DFT results

With LDA on PBEsol geometries, we obtain for randomly placed interstitial B atoms in hexagonal Co (P6₃/mmc) (c = 6.2/100 per lattice site, FM starting guess) (remark: many defects may have changed form on relaxing; not fully relaxed) an electronic density of states at the Fermi energy, N(EF) of 0.90 states/(eV atom).
With RPBE on r²SCAN geometries, we obtain for vacancy-assisted Os migration in tetragonal Nb₄N₃ (I4/mmm) (occupying the Nb lattice site, associated with a missing Nb atom) (remark: the same calculation in r2SCAN missed its lab check) an Ea for diffusion at constant cv of 2.90 eV.
Calculations on Pca2_1 Hf₀.₅Zr₀.₅O₂:(Gd,Ge) with 6.25% Gd and 3.12% Ge on the cation sublattice and 1.56% charge-compensating V_O on the O sublattice (stress-free, one Zr₁₅Hf₁₄Gd₂GeO₆₃ SQS, monodomain, 1 = long axis, 3 = polarization direction with fluorite as the nonpolar reference) with DFT-r2SCAN (remark: not checked against measurements; functionals disagree widely) yield a piezoelectric coefficient d33 of -0.7 pm/V and an effective thin-film piezoelectric constant d33,f, clamped in plane, along c of -2.28 pm/V.
Calculations on an MFM capacitor of tetragonal (P4mm) PbZr₀.₅Ti₀.₅O₃ (001) with its Co-terminated CoAl(001) top and bottom electrodes shorted (16 cation planes thick, ending in (Zr,Ti)O2 below and PbO above, ordered alloy, CsCl-type CoAl strained to fit the film, abrupt single-domain model, polarized toward the top interface, planes counted from the interface that the polarization points away from) with r²SCAN+rVV10 (remark: not checked against measurements) yield a mean cation Bader charge q_Bader in cation plane 1 of 2.37 e, a mean cation Bader charge q_Bader in cation plane 2 of 1.41 e, a mean cation Bader charge q_Bader in cation plane 3 of 2.46 e, a mean cation Bader charge q_Bader in cation plane 4 of 1.40 e, a mean cation Bader charge q_Bader in cation plane 5 of 2.46 e and a mean cation Bader charge q_Bader in cation plane 6 of 1.40 e.
Calculations on polar orthorhombic (Pca21) HfO2 with Ba on 3.12% of the cation sites and W on 3.12% of the cation sites (stress-free, one quasi-random Hf30BaWO64 cell, single domain, axis 1 the long one and 3 along the polarization as counted from fluorite) with DFT-PBEsol (remark: not checked against measurements) yield an elastic modulus C44 of 85 GPa, an elastic modulus C55 of 81 GPa and an elastic modulus C66 of 120 GPa.
Calculations on an O atom (bonded to 1 In and 3 Zn; 1.79 Å from the defect) at an O vacancy (charge +2; the missing O was bonded to 1 In and 3 Zn; nearest metals Zn at 1.6 Å, Zn at 2.2 Å, Zn at 2.2 Å, In at 3.2 Å and In at 3.3 Å) in amorphous In-Zn oxide (In:Zn = 1:2) with DFT-r2SCAN (remark: not checked against measurements; a learned potential made the glass; includes a lasting rearrangement of the glass; without the cell's charged background, about 0.2 eV higher per unit of positive charge; with the core hole its sign may differ) yield an O 1s XPS binding energy shift (initial-state approximation) referenced to the mean of all O sites in the defect-free film of 0.40 eV and an initial-state oxygen 1s core-electron binding energy minus that of the same atom without the defect of 0.44 eV.
Calculations on an ordered monolayer of the carboxylic acid C7HF5O2 (R-COOH → RCOO* + ½ H2, R = pentafluorophenyl) on bare (110) surface of NiAl with rev-vdW-DF2 (remark: not checked against measurements; a small difference, which magnifies errors) yield an incremental reaction energy per added molecule (2.89 → 3.46 nm⁻², negative if exothermic) of -2.3 eV and an incremental reaction energy per added molecule (3.46 → 4.33 nm⁻², negative if exothermic) of -1.9 eV.
With RPBE-D3//r²SCAN+rVV10, we obtain for GeH4 adsorbed on aminated monoclinic HfO2(001), with 3.8 bridging NH2 and 3.8 bridging OH per nm² (coverage 0.95 per nm², intact) (remark: not checked against measurements; the surface is metastable, as it has a lower form) a ΔE_ads (negative means binding) of -0.33 eV.
Calculations on polar orthorhombic (Pca21) Hf₀.₅Zr₀.₅O₂ with Mg on 6.25% of the cation sites and compensating vacancies on 3.12% of the O sites ((111)-oriented film at +2% epitaxial strain, biaxial, one Hf₁₅Zr₁₅Mg₂O₆₂ special quasirandom structure, uniform switching through the t-phase) with DFT-PBEsol (remark: the same calculation in r2SCAN+rVV10 missed its lab check; the tetragonal structure is distorted; real films switch at far lower fields) yield a forward-switching intrinsic Ec, from the steepest gradient of the energy–polarization path of 7.7 MV/cm and a backward-switching intrinsic Ec, from the steepest gradient of the energy–polarization path of 9.2 MV/cm.
Calculations on a freestanding (111)-oriented Hf₀.₅Zr₀.₅O₂ thin film 5 cation layers thick, cut from the ferroelectric orthorhombic Pca2_1 phase (peroxide-forming O adatoms at a coverage of 1 per 45 Å² on each side, polar axis along [001], Hf and Zr on alternating planes) with PBEsol on r²SCAN+rVV10 geometries (remark: not checked against measurements; it may have no barrier to the lower form; only metastable) yield an E_vac at the face with positive polarisation charge referenced to E_vac at the face with negative polarisation charge of -1.72 eV.
Calculations on the aq. reaction forming Sn(OH)₂(CH₃)₂ plus Sn(OH)₃(CH₃) from H₂O plus Sn(OH)(CH₃)₂(OSn(OH)₂(CH₃)) (in pure water, 1 M undissociated molecules, continuum solvation only) with ωB97M-V/C-PCM//B3LYP-D4 (remark: checked against only a few measurements) yield a ΔG_rxn at 25 °C of -3.3 kJ/mol.
Calculations on Co(CO)₃(NO)* → Co(CO)₂(NO)* + CO* on H-precovered (4.4 nm⁻²) Al/Co-terminated CoAl(110) (0.91 nm² of surface per periodic cell) with harmonic transition-state theory on r²SCAN+rVV10//rev-vdW-DF2 (remark: the same calculation in rev-vdW-DF2 missed its lab check on clean surfaces' barriers; the slab's lower magnetic state isn't used; may be too fast, as any rise to the separated fragments isn't counted) yield a log10 of the forward rate constant in s⁻¹ at 200 °C of 8.7, a log10 of the forward rate constant in s⁻¹ at 300 °C of 9.4, a log10 of the forward rate constant in s⁻¹ at 400 °C of 9.8 and a log10 of the reactive sticking coefficient at 300 °C, neglecting site blocking by the layer of 0.0.
With DFT-r2SCAN, we obtain for H at the Σ13 symmetric tilt grain boundary of bcc W with boundary plane (510) and tilt axis [001] (most favorable segregation site, 1 solute per 0.77 nm²) a distance between the hydrogen solute and its closest tungsten neighbor of 1.94 Å, a H solute charge from Bader analysis of -0.47 e and a V_Vor(H solute) of 11.4 Å^3.
With B2GP-PLYP-D3(BJ)//ωB97X-D3(BJ), we obtain for the gas-phase dissociative ionization e⁻ + TiCl3(dmp) → TiCl3 + dmp⁺ (rearranged) + 2 e⁻ (dmp: 3-dimethylaminopropyl) (remark: not checked against measurements) a thermodynamic threshold (T = 0 K) of 7.91 eV.
With DFT-r2SCAN, we obtain for an O atom (bonded to 3 In and 1 Ga; 2.73 Å from the defect) at an O vacancy with one H 2.8 Å away (charge -1; as H on metal; the missing O was bonded to 2 In and 2 Ga; the metals nearest to the vacant site are In at 1.8 Å, Ga at 1.9 Å, In at 2.2 Å, Ga at 2.5 Å and Ga at 3.6 Å) in amorphous In-Ga-O with In:Ga = 2:1 (remark: not checked against measurements; a learned potential made the glass; metals trap two of the electrons, and in HSE06 such forms are almost never as stable as charge +1; includes a lasting rearrangement of the glass; without the cell's charged background, about 0.2 eV higher per unit of positive charge; with the core hole its sign may differ) an O 1s XPS binding energy shift (initial-state approximation) referenced to the mean of all O sites in the defect-free film of -0.12 eV and an initial-state oxygen 1s core-electron binding energy minus that of the same atom without the defect of 0.00 eV.
With LC-ωPBE-D3(BJ)/SMD//B3LYP-D4, we obtain for acid hydrolysis of the Si–N bond in the silicon nitride cluster model Si(NH₂)₂(OH)-NHSiH₃ by H₃O⁺ in aqueous solution (plus 6 explicit H2O, etchant conc. 1 M, proceeding associatively) (remark: this method missed its lab check; the change with temperature is unreliable; probably overstates the barrier, as another protonated group would leave first; ωB97M-V's Si-N barriers are far below those from measured etch rates) a common logarithm of the transition-state theory (TST) rate per bond per second in 1 molar etchant at 80 °C of 3.7 and a common logarithm of the transition-state theory (TST) rate per bond per second in 1 molar etchant at 160 °C of 5.3.
Calculations on the recoil ejection of N from the surface of TiN(111), with a full layer of O in the places of the next N (N atom 2.18 Å below the topmost atom, with 6 N-Ti bonds to the surface, 18.31 eV recoil along the outward surface normal, 0.93 nm² cell, 0 K, single trajectory) with r²SCAN molecular dynamics yield a ΔE_pot at 37.29 fs of 13.25 eV, a ΔE_pot at 48.36 fs of 15.26 eV, a ΔE_pot at 57.92 fs of 12.64 eV and a ΔE_pot at 69.2 fs of 10.72 eV.
With PBEsol + transition-state theory with r²SCAN vibrations, we obtain for TiSi (Pnma) (stoichiometric crystal) (remark: the same calculation in r2SCAN missed its lab check on diffusion in compounds; leaves out a mechanism that could be faster; a lower path may exist) a log10[Df.u. (cm² s⁻¹)] for net mass transport, not tracer diffusion, at 100 °C, ∥ c of -78.4, a log10[Df.u. (cm² s⁻¹)] for net mass transport, not tracer diffusion, at 300 °C, ∥ c of -50.6 and a log10[Df.u. (cm² s⁻¹)] for net mass transport, not tracer diffusion, at 400 °C, ∥ c of -42.9.
With HSE06 (relaxed in HSE06), we obtain for interstitial Cl in amorphous In-Ga-Zn oxide (In:Ga:Zn = 10:1:1) (mean over sites) (remark: a learned potential made the glass; not checked against measurements; a lower hop is often missed; one hop doesn't show how mobile it is) a minimum single-hop activation energy for Cl migration, q = -1 of 1.88 eV.
With r²SCAN+rVV10 on r²SCAN geometries, we obtain for an extra Al atom in hydrogenated amorphous silicon carbonitride (SiCN:H) with 21% H (charge 0, mean over cells) (remark: not checked against measurements; the glass is a bond-switching model; the guest binds to a flaw of the glass in some cells) an overall barrier to travel 10 Å from the most stable position of 4.55 eV.
With DFT-r2SCAN, we obtain for Cu on Ga's site next to Si on Ga's site in zinc-blende GaAs (F-43m) (charge -1, atom: As with 1 Cu at 2.37 Å, 1 Si at 2.37 Å and 2 Ga at 2.46 Å, 2.4 Å from the defect) a ground-state q_Bader(As) of -0.66 e and an As Bader charge variation ΔQ with respect to the perfect lattice of 0.01 e.
Calculations on an MFM capacitor of tetragonal (P4mm) PbZr₀.₅Ti₀.₅O₃ (001) with its Rh-terminated RhAl(001) top and bottom electrodes shorted (16 cation planes thick, ending in (Zr,Ti)O2 below and PbO above, ordered alloy, CsCl-type RhAl strained to fit the film, abrupt single-domain model, at the bottom electrode) with PBEsol with a finer k-mesh on r²SCAN+rVV10 geometries (remark: the same calculation in r2SCAN+rVV10 missed its lab check; the electrode is strained by up to 5.2%; a band edge is near the Fermi level in r2SCAN+rVV10, so carriers may spill into the film; includes any change in the interface's bonding) yield a ferroelectric modulation of the electron barrier height (polarisation away from minus towards the electrode) of 1.43 eV.
Calculations on one Si atom replacing C in the vicinity of the SiO₂/4H-SiC(11̄00) interface (2.1 Å into the 4H-SiC from interface 2, at a site bonded to 4 Si, Fermi level at the VBM of 4H-SiC, against Si and graphite) with HISS (remark: one site in one model; includes a wider rearrangement of the stack; its depth differs with its charge; not checked against measurements) yield a ΔEf, charge state +3 of 2.42 eV and a ΔEf, charge state +2 of 2.59 eV.
With r²SCAN+rVV10, we obtain for the reaction O-Mn(EtCp)* + H2S → O-Mn(SH)* + EtCpH (co-reactant's ligand exchange; following O-H* + Mn(EtCp)2 → O-Mn(EtCp)* + EtCpH; the grafted Mn is bonded to one O and one OH of the surface) on α-cristobalite SiO₂(101) with 4.9 Q3 silanols (single Si-OH) per nm² (cell cross-section 1.63 nm² parallel to the surface) a ZPE(TS) − ZPE(adsorbed state) of -0.09 eV, a ZPE correction to the apparent activation barrier, measured from the separated reactants of -0.03 eV, a zero-point vibrational contribution to ΔE_ads in the pre-reaction state of 0.06 eV and a zero-point vibrational contribution to the energy of reaction, from isolated reactants to isolated products of 0.10 eV.